{"compound": "gallium zinc oxide (amorphous, 1 Ga per 5 Zn)", "system": "Zn atom (bonded to 4 O; 3.51 Å from the defect) at interstitial H (charge +1; as a hydroxyl; nearest metals Zn at 2.4 Å, Zn at 2.4 Å, Zn at 2.5 Å, Zn at 2.6 Å and Zn at 2.8 Å)", "method": "LAK on r2SCAN geometries", "remark": "such values missed their lab check; a learned potential made the glass; includes a lasting rearrangement of the glass", "⁶⁷Zn quadrupole coupling constant (C_Q) [MHz]": -22.8}
{"compound": "non-crystalline InGaZnO₄", "system": "Zn atom (bonded to 4 O and 1 H; to 4 O without the defect; 1.90 Å from the defect) at an O vacancy with one H 2.7 Å away (charge -1; as H on metal; the missing O was bonded to 1 In and 3 Zn; the metals nearest to the vacant site are In at 1.4 Å, Zn at 2.2 Å, Zn at 2.4 Å, Zn at 3.0 Å and In at 3.2 Å)", "method": "r²SCAN", "remark": "such values missed their lab check; a learned potential made the glass; metals trap two of the electrons, and in HSE06 such forms are almost never as stable as charge +1; includes a lasting rearrangement of the glass", "⁶⁷Zn quadrupole coupling constant (C_Q) [MHz]": -11.9, "asymmetry parameter of the nuclear quadrupole interaction": 0.54}
{"compound": "amorphous In-Zn oxide (In:Zn = 1:2)", "system": "Zn atom (bonded to 4 O; 3.99 Å from the defect) at interstitial H (charge -1; as H on metal; nearest metals Zn at 1.7 Å, Zn at 2.0 Å, In at 2.0 Å, In at 2.8 Å and Zn at 3.3 Å)", "method": "r²SCAN", "remark": "such values missed their lab check; a learned potential made the glass; it may ionize in a larger cell; usually not the lowest form at this charge; the sign means little, as η is near 1", "⁶⁷Zn quadrupole coupling constant (C_Q) [MHz]": 19.4, "asymmetry parameter of the nuclear quadrupole interaction": 0.97}
{"compound": "amorphous Ga-Zn oxide (Ga:Zn = 1:2)", "system": "Zn atom (bonded to 4 O; 2.54 Å from the defect) at interstitial H (charge +1; as a hydroxyl; nearest metals Ga at 2.5 Å, Zn at 2.5 Å, Zn at 2.8 Å, Ga at 3.0 Å and Zn at 3.3 Å)", "method": "HSE06 on r2SCAN geometries", "remark": "such values missed their lab check; a learned potential made the glass; includes a lasting rearrangement of the glass", "⁶⁷Zn quadrupole coupling constant (C_Q) [MHz]": -17.0}
{"compound": "gallium zinc oxide (amorphous, 1 Ga per 1 Zn)", "system": "Zn atom (bonded to 3 O and 1 H; to 4 O without the defect; 1.78 Å from the defect) at an O vacancy holding one H (charge +1; as H on metal; the missing O was bonded to 2 Ga and 1 Zn; nearest metals Zn at 1.9 Å, Ga at 2.0 Å, Ga at 3.1 Å, Zn at 3.3 Å and Zn at 3.5 Å)", "method": "HSE06 on r2SCAN geometries", "remark": "such values missed their lab check; a learned potential made the glass", "⁶⁷Zn quadrupole coupling constant (C_Q) [MHz]": 17.1}
{"compound": "amorphous oxide with a metal composition of In:Ga:Zn = 1:3:6", "system": "Zn atom (bonded to 3 O and 1 H; to 5 O without the defect; 1.70 Å from the defect) at interstitial H (charge -1; as H on metal; nearest metals Zn at 1.7 Å, Zn at 1.7 Å, Ga at 2.9 Å, Zn at 3.1 Å and Ga at 3.4 Å)", "method": "r²SCAN", "remark": "such values missed their lab check; a learned potential made the glass; usually not the lowest form at this charge", "⁶⁷Zn quadrupole coupling constant (C_Q) [MHz]": -21.8, "asymmetry parameter of the nuclear quadrupole interaction": 0.39}
{"compound": "indium zinc oxide (amorphous, 1 In per 3 Zn)", "system": "Zn atom (bonded to 4 O; 2.64 Å from the defect) at an O vacancy holding one H (charge +1; as H on metal; the missing O was bonded to 1 In and 3 Zn; nearest metals Zn at 1.8 Å, In at 2.1 Å, Zn at 2.5 Å, Zn at 2.6 Å and Zn at 2.9 Å)", "method": "LAK on r2SCAN geometries", "remark": "such values missed their lab check; a learned potential made the glass", "⁶⁷Zn quadrupole coupling constant (C_Q) [MHz]": 30.2}
{"compound": "indium zinc oxide (amorphous, 1 In per 5 Zn)", "system": "Zn atom (bonded to 4 O at 1.99 to 2.11 Å), pristine structure from quench run 5", "method": "LAK on r2SCAN geometries", "remark": "such values missed their lab check; a learned potential made the glass", "⁶⁷Zn quadrupole coupling constant (C_Q) [MHz]": 34.8}
{"compound": "amorphous oxide with a metal composition of In:Ga:Zn = 1:1:4", "system": "Zn atom (neighbours O at 1.87, 1.88 and 1.96 Å; nearest metal Zn at 2.86 Å; 2.35 Å from the defect) at an O vacancy (charge +2; the missing O was bonded to 1 Ga and 2 Zn; nearest metals Zn at 2.1 Å, Zn at 2.3 Å, Ga at 2.9 Å, Zn at 3.1 Å and Zn at 3.2 Å)", "method": "HSE06 on r2SCAN geometries", "remark": "such values missed their lab check; a learned potential made the glass", "⁶⁷Zn quadrupole coupling constant (C_Q) [MHz]": 50.7, "asymmetry parameter of the nuclear quadrupole interaction": 0.41}
{"compound": "indium zinc oxide (amorphous, 2 In per 1 Zn)", "system": "Zn atom (bonded to 4 O at 1.89 to 2.17 Å), pristine structure from quench run 7", "method": "r2SCAN with semicore states", "remark": "such values missed their lab check; a learned potential made the glass; the sign means little, as η is near 1", "⁶⁷Zn quadrupole coupling constant (C_Q) [MHz]": 28.0}